Ru on Ta(110)-supported pseudomorphic bilayer Ti (one adatom); PBEsol (remark: not checked against measurements; the program warned about an electronic state; the added element's arrangement is assumed); lowest hopping diffusion barrier: 0.476 eV
Fe/Ni(100) (single adatom); r²SCAN+rVV10 (remark: this method missed its lab check on barriers); lowest hopping diffusion barrier: 0.728 eV; exchange diffusion barrier with a surface atom: 1.210 eV
isolated Ta adatom on Mo(110) under 1.5% biaxial tensile strain; RPBE (remark: not checked against measurements); lowest hopping diffusion barrier: 0.529 eV
single Ta adatom on uncoated InP(110); rev-vdW-DF2 (remark: the same calculation in r2SCAN+rVV10 missed its lab check on barriers; the adatom is metastable, as it's lower once it enters or rearranges the surface; it may sink or react before it hops; it lies within the top layers, so is no ordinary adatom); lowest hopping diffusion barrier: 2.020 eV